Compound, Space group, System, Functional, Remark, Result
Fm-3m TiN(100) on P-4m2 AlInAs2(001) [zincblende (100)], -, -, r²SCAN+rVV10, this method failed a lab check: work of separation, work per unit area to separate the interface into two free surfaces 1.04 J m-2
Fm-3m Li2O(111) on Pbam Ca2SnO4(010), -, -, r²SCAN+rVV10, -, work per unit area to separate the interface into two free surfaces 1.86 J m-2; shortest nearest-neighbor distance across the interface 1.87 Å; interface dipole potential step ΔV -1.72 eV
LiBr (100) on a CaGa4O7 (110) substrate, -, -, r²SCAN+rVV10 with HSE06 band edges, -, valence-band edge of the film above that of the substrate 0.776 eV; conduction-band edge of the film above that of the substrate 2.42 eV
"ScF3 (100) on top of AlP (100), fit 2", -, -, r²SCAN+rVV10, -, shortest nearest-neighbor distance across the interface 1.93 Å; interface dipole potential step ΔV -0.118 eV
Y2ScAlO6, No. 77, (1 1 0) surface plane, r2SCAN, -, γ_surf 1.30 J m-2
Cmcm TiSi2(001) on P21/c HfO2(10-1), -, -, r²SCAN+rVV10 with HSE06 band edges, this method failed a lab check: a barrier's change between two metals on one substrate, n-type SBH 1.68 eV; p-type SBH 3.99 eV
Au3Tl on amorphous ZrO2, -, -, r2SCAN, a learned potential made the glass; this method failed a lab check: effective work function on HfO₂, eWF 4.42 eV
Mo (111) contact to ZnGeO3 (0001), -, -, r²SCAN+rVV10 with HSE06 band edges, this method failed a lab check: a barrier's change between two metals on one substrate, n-type SBH 0.586 eV; p-type SBH 3.88 eV